Simulation summary

Within DFT-PBEsol, SnRbKCl$_{6}$ in P3m1, No. 156 (remark: doubtful: the cell and its end members may not have kept one structure) is found to have a formation energy referenced to the P-3m1 phases of Rb$_{2}$SnCl$_{6}$ and K$_{2}$SnCl$_{6}$ of -0.016 meV/atom.